RPBE on r2SCAN geometries gives platinum impurity atoms dissolved in titanium carbide (Fm$\bar{3}$m) (rich limits set by the pure elements or spontaneous vacancies, ignoring other compounds) (remark: the same calculation in r2SCAN missed its lab check) an equilibrium activation energy of diffusion by C vacancies, from its most stable site (Ti-rich) of 3.07 eV and an equilibrium activation energy of diffusion by C vacancies, from its most stable site (C-rich) of 4.57 eV.